With r2SCAN meta-GGA, we obtain for the (100) facet of PtFe3 (space group I4/mmm) (5.5 Å film) (remark: doubtful) a net magnetic moment μ of 2.42 μB per atom.
With HSE06 hybrid DFT, we obtain for CdCuGd (space group P-62m) a net magnetic moment μ of 2.54 μB per atom.
Calculations on the (100) facet of TaMoVO6 (space group P-421m) (7.1 Å film) with GGA-PBEsol yield a net magnetic moment μ of 0.10 μB per atom.
Calculations on the (0001) facet of AmCl3 (space group P63/m) (8.2 Å film) with r2SCAN meta-GGA yield a net magnetic moment μ of 1.50 μB per atom.
With r²SCAN+rVV10, we obtain for Co2Te2ClBr (space group Pmm2) a net magnetic moment μ of 0.04 μB per atom.
Calculations on a (001)-cut slab of CoTi2 (about 10 Å thick ({100} on the underlying cubic axes), with V for the outermost Ti) with PBEsol+SOC yield a net magnetic moment μ of 0.83 μB per atom.
Calculations on a (110)-cut slab of InPd8 (about 12 Å thick ({100} on the underlying cubic axes), with Ni for the outermost Pd) with HSE06 hybrid DFT (remark: doubtful: the run may have ended in a false, metastable or unconverged electronic or spin state) yield a net magnetic moment μ of 0.36 μB per atom.
Calculations on a (001)-cut slab of CoMoGe (about 14 Å thick (on the ordered crystal's own axes), with Ta for the outermost Mo) with GGA-PBEsol yield a net magnetic moment μ of 0.05 μB per atom.
With GGA-PBEsol, we obtain for the (11-20) facet of TlGdSe2 (space group R-3m) (8.3 Å film) a net magnetic moment μ of 1.75 μB per atom.
Calculations on the (110) facet of Mn3Nb2Ti (space group P4/mmm) (8.5 Å film) with mBEEF (remark: doubtful) yield a net magnetic moment μ of 0.50 μB per atom.
Calculations on Cu5Pt4Co (space group P-1) with MS-PBEl yield a net magnetic moment μ of 0.27 μB per atom.
With GGA-PBEsol, we obtain for Ni2Pt5Co2Fe (space group P4/mmm) a net magnetic moment μ of 0.97 μB per atom.
With GGA-PBEsol, we obtain for the (110) surface of CoPd2Al3 (space group P4/mmm) (4.1 Å film) a net magnetic moment μ of 0.17 μB per atom.
With HSE06 hybrid DFT, we obtain for the (001) facet of Au2Ni (space group C2/m) (20.1 Å film) a net magnetic moment μ of 0.34 μB per atom.
Calculations on the (100) facet of InRh2U2 (space group P4/mbm) (3.8 Å film) with r2SCAN meta-GGA yield a net magnetic moment μ of 0.92 μB per atom.
Calculations on the (11-20) facet of AlCu6Co (space group R-3m) (6.0 Å film) with r2SCAN meta-GGA yield a net magnetic moment μ of 0.24 μB per atom.
With r2SCAN meta-GGA, we obtain for CoRuMnV (space group F-43m) a net magnetic moment μ of 1.24 μB per atom.
Calculations on MnSr3N3 (space group P63/m) with GGA-PBEsol yield a net magnetic moment μ of 0.16 μB per atom.
Calculations on FeCdCs4F8 (space group Cmmm) with GGA-PBEsol yield a net magnetic moment μ of 0.29 μB per atom.
Calculations on the (11-20) facet of Co5Fe3 (space group P3m1) (4.9 Å film) with HSE06 hybrid DFT (remark: doubtful: the cells may differ in a second way, such as a distortion that only some of them made, so their differences needn't come from the stated change) yield a net magnetic moment μ of 2.38 μB per atom.
With GGA-PBEsol, we obtain for the (001) surface of UBi2 (space group P4/nmm) (8.8 Å film) (remark: not the ground state) a net magnetic moment μ of 0.71 μB per atom.
In the lab, AlCuDy (P-62m) shows a saturation moment per atom of 2.89 μB (Fe2P type, printed per rare-earth atom). Calculations on AlCuDy (space group P-62m) with TM yield a net magnetic moment μ of 1.66 μB per atom.
Calculations on the (001) surface of ErAgTe2 (space group P-421m) (9.4 Å film) with GGA-PBEsol yield a net magnetic moment μ of 0.69 μB per atom.
Calculations on the (10-10) facet of PtCo2Fe3 (space group P-3m1) (10.5 Å film) with HSE06 hybrid DFT yield a net magnetic moment μ of 2.37 μB per atom.